DFT results

Within DFT-LDA, a neutral Ti antisite on the W site in Ti2W (space group P-3m1) (supercell size: 27 atoms, chemical potential limit: Ti-rich) (remark: doubtful: it includes the strain energy of another functional's geometry) is found to have a formation energy of 0.17 eV.
Within HSE06 hybrid DFT, a neutral Hf vacancy in HfGaS (space group P4/nmm) (24-atom simulation cell, with respect to the elemental phases) (remark: doubtful: it includes the strain energy of another functional's geometry) is found to have a formation energy of 4.07 eV.
A neutral Sn vacancy (10-fold site) in BaSn4Sb2 (space group R-3m) (28-atom simulation cell, with respect to the elemental phases) was studied in optB86b-vdW (remark: doubtful: it includes the strain energy of another functional's geometry), where its formation energy equals 0.09 eV.
Within optB88-vdW, a neutral Zn antisite on the Mg site (site 2 of 2) in Mg6ZnAl (space group P3m1) (72-atom simulation cell, with respect to the elemental phases) (remark: doubtful: it includes the strain energy of another functional's geometry) is found to have a formation energy of -0.15 eV.
Within r2SCAN+SOC, a neutral C vacancy (site 3 of 3) in Ta5Ti3C8 (space group C222) (32-atom simulation cell, with respect to the elemental phases) (remark: doubtful: it includes the strain energy of another functional's geometry) is found to have a formation energy of 0.89 eV.
Within r2SCAN meta-GGA, a neutral Al antisite on the Hf site in Hf2NbAl (space group P4/mmm) (32-atom simulation cell, with respect to the elemental phases) is found to have a formation energy of -0.61 eV.
Within HSE06 hybrid DFT, a neutral Te-on-Cd antisite in CdIn2SeTe3 (space group P1) (35-atom cell, from the pure elements) (remark: doubtful: it includes the strain energy of another functional's geometry) is found to have a formation energy of 2.46 eV.
A neutral Sc antisite on the La site (site 2 of 2) in La3ScO6 (space group Amm2) (30-atom simulation cell, with respect to the elemental phases) was studied in HSE06 hybrid DFT (remark: doubtful: it includes the strain energy of another functional's geometry), where its formation energy equals 0.67 eV.